With r2SCAN, we obtain for tetragonal In2AsP [P-4m2] a cell volume per atom of 27.1 Å^3/atom.

Calculations on hexagonal RbScO2 [P63/mmc] with r2SCAN yield a net magnetization of 0.00 μB per atom.

Calculations on the (100) surface of orthorhombic LaFeO3 [Pnma] with r²SCAN+U yield a valence band maximum below the vacuum level of 5.69 eV.

With r²SCAN+rVV10, we obtain for monoclinic CuMnInSe3 [Cm] a maximum on-site magnetic moment of 4.21 μ_B, a μ_0M_s of 0.00 T and an energy of the lowest non-ferromagnetic order relative to the ferromagnetic state of -43 meV per magnetic atom.

In experiments on ZnCr2O4 (Fd-3m), the density is 5.3 g/cm³ (spinel). With r²SCAN+rVV10, we obtain for cubic ZnCr2O4 [Fd-3m] a density of 5.43 g/cm³, an energy above the convex hull of competing phases of -55 meV/atom and a cohesive energy of 5.26 eV/atom.

Calculations on the (1 1 0) chalcopyrite CuGaS2 surface with HSE06, as a correction to r²SCAN+rVV10 yield a HSE06 ionization potential of the most stable surface of 6.02 eV and an electron affinity χ calculated with HSE06 of 3.69 eV.

Calculations on Y2O2Te [I4/mmm] with r2SCAN yield a cell volume per atom of 19.2 Å^3/atom.

Calculations on Ba2CdO3 [Immm] with r²SCAN, averaged at 300 K, over all directions yield a direction-averaged hole mass of 1.65 m₀.

Calculations on Sr2Cu3 [Cmce] (no spin) with r2SCAN yield a heat of formation of 0.02 eV/atom.

Calculations on the (0 0 1) monoclinic Co4In13 surface [C2/m] with RPBE yield an E_ad of N using RPBE of 0.17 eV.

Calculations on orthorhombic Sr5W3O14 [Aea2] with r2SCAN yield a calculated direct gap E_g^dir of 3.06 eV.

With r2SCAN, we obtain for hexagonal Lu2In [P63/mmc] (remark: the magnetic order is undecided) a maximum on-site magnetic moment of 0.13 μ_B, a μ_0M_s of 0.06 T, a magnitude of the spin polarisation of the Fermi-level density of states of 36 % and an energy of the lowest non-ferromagnetic order relative to the ferromagnetic state of 1 meV per magnetic atom.

Calculations on trigonal Hf13Ti26C26N [P3] (non-spin-polarized) with r2SCAN yield a heat of formation of -0.90 eV/atom.

Calculations on tetragonal AgCd2InS4 [I-42m] with HSE06 yield a cell volume per atom of 25.1 Å^3/atom.

Calculations on rhombohedral Ba6CaHf(BO3)6 [R-3] with r2SCAN yield a cell volume per atom of 14.2 Å^3/atom.

With PBEsol with ACBN0's U's, we obtain for wolframite-type MgWO4 [P2/c] an average p-shell U value of the most electronegative anion from the ACBN0 functional of 8.6 eV.